Compound & Case & Theory & Remark & Mean size of the quadrupole coupling C_Q of ⁶⁷Zn (over all) [MHz] & Mean size of the quadrupole coupling C_Q of ⁶⁷Zn (over the 21 bonded to 4 O) [MHz] \\
\hline
amorphous phase of InGaZnO$_4$ (270 K/ps quench) & 24 Zn atoms, defect-free, quenched sample 1 & HSE06 on r²SCAN geometries & such values missed their lab check; a learned potential made the glass & 24.7 & 23.4 \\